Simulation summary

We ran r2SCAN with semicore states on the 108 O atoms in non-crystalline In-Ga oxide of metal composition In:Ga = 2:1 (defect-free, melt-quenched sample 6) (remark: such values missed their lab check; a learned potential made the glass) and found that its average absolute nuclear quadrupole coupling constant C_Q of ¹⁷O across all sites is 3.79 MHz, its site-averaged magnitude of the ¹⁷O NMR quadrupolar coupling C_Q (58 sites with 3 metal atoms in the first coordination shell) is 4.87 MHz and its site-averaged magnitude of the ¹⁷O NMR quadrupolar coupling C_Q (50 sites with 4 metal atoms in the first coordination shell) is 2.54 MHz.